DFT results

FeIrO$_4$ in I4$_1$md by r²SCAN+U → ΔH$_f$ -1.24 eV atom⁻¹
BeCdGe2P4 in I-4, (100) surface by r2SCAN meta-GGA → ionization potential 5.25 eV
InGaAl2O6 in C2/c by r2SCAN meta-GGA → r2SCAN high-frequency relative permittivity 3.36
Fe$_2$Zn in P$\bar{3}$m1 by r²SCAN+rVV10 → volume per atom 11.9 Å³ per atom
YbAu$_2$ in I4/mmm by r2SCAN meta-GGA → maximum local magnetic moment 0.34 Bohr magnetons, magnetic polarization J 0.00 T, abs(P(E$_F$)) 0.00 %, energy of the lowest non-ferromagnetic order relative to the ferromagnetic state -12 meV per magnetic atom
CsMn$_2$V$_2$O$_7$Cl in Pma2 by r²SCAN+U → volume per atom 16.9 Å³ per atom
SrGeSe$_2$ in Pmc2$_1$ by strained cells' stresses (r²SCAN) → longitudinal elastic modulus (AMSET input) 74 GPa
ScSbTe$_3$ in Pnma by HSE06+D3 → ΔH$_f$ -0.76 eV atom⁻¹
Fe5Co4 in I4/mmm, (110) surface by r2SCAN meta-GGA → surface formation energy 2.60 J m⁻²
TbPdAl in P$\bar{6}$2m by r2SCAN meta-GGA (remark: 4f levels left out) → calculated bandgap energy 0.00 eV
SrNb$_8$O$_{14}$ in Pbam by r2SCAN meta-GGA → K$_0$ 190 GPa
nickel niobate in C2/c by r²SCAN+U → ΔH$_f$ -2.50 eV atom⁻¹
Sc$_2$MgO in P6$_3$/mmc by r²SCAN+rVV10, with independent particles → imaginary part of the film's refractive index at 193 nm 1.52, n (film, λ = 193 nm) 0.75, thickness for OD 3 at 193 nm 76 nm
beta-magnesium orthosilicate, (120) facet by r2SCAN meta-GGA → surface formation energy 1.66 J m⁻²
Cs2Ti5O11 in C2/m by r²SCANh, of the electrons alone, at long wavelengths → refractive index anisotropy (Δn) 0.296, refr. index 1.928
trigonal lanthanum scandium borate, temperature: 100 by Boltzmann equation in the hybrid HSE06 → average lattice thermal conductivity at 100 K from the Boltzmann transport equation (HSE06) 12.92 W m-1 K-1, LTC in the most thermally resistive direction at 100 K from the phonon Boltzmann equation at the HSE06 level 12.35 W m-1 K-1, ratio of κ$_L$ along the most conductive direction to that along the least conductive at 100 K (Boltzmann transport, HSE06) 1.14, average phonon linewidth-to-frequency ratio at 100 K from the Boltzmann transport equation with HSE06 0.50 %, off-diagonal fraction κ$_{OD}$/κ$_L$ at 100 K from phonon Boltzmann transport at the HSE06 level 0.87 %
TiNb$_4$C$_4$ in C2/m by r2SCAN meta-GGA → shear modulus 164 GPa, Young's modulus E 401 GPa
Ge4Se3S in P-1 by r²SCAN+D4 → shear modulus 20 GPa, Young's modulus E 48 GPa
TaCo$_3$Ga$_2$ in P$\bar{3}$m1 by r2SCAN meta-GGA → ratio of the second-largest to the largest principal plasma energy 0.87, solar absorptance of a flat surface 49 %, visible light transmission (VLT) at 10 nm film thickness 21 %, plasmonic figure of merit −ε′/ε″ at 633 nm 0.00, reflectance at 633 nm 50 %, reflectance difference between polarizations at 633 nm 2 points
MnIr2 in Immm, (031) surface by r2SCAN meta-GGA → surface formation energy 2.04 J m⁻²
Sr2PtZn3 in Cm by r2SCAN meta-GGA → calculated bandgap energy 0.00 eV
Hf5ZrC4 in C2/m by r2SCAN meta-GGA → phonon-limited resistivity at 300 K along the most conductive direction (r2SCAN) 46.83 uOhm cm
CsMgSbTe$_3$ in Cmc2$_1$, (130) facet by r²SCAN+rVV10 (remark: perhaps lowered by a distortion) → surface formation energy 0.29 J m⁻²
Sc2SbO in Pmmn, (111) surface by r2SCAN meta-GGA → WF 3.68 eV